Simulation summary

crystal	space group	system	method	result
SnHfO4	P2/c, no. 13	-	PBE	mass per unit volume 6.989 g/cm^3; mean nearest-neighbor separation 2.069 Å; cell parameter a 5.689 Å; unit-cell parameter b 5.687 Å; unit-cell parameter c 6.039 Å; lattice angle β of the conventional cell 118.5 degrees
InScN2	-	(100)-oriented slab, approx. thickness: 10 Å, orientation: {110} (parent cubic basis)	PBEsol	cell parameter a 3.231 Å; unit-cell parameter b 9.109 Å; mean nearest-neighbor separation 2.178 Å; vertical distance between the top and bottom atoms 8.081 Å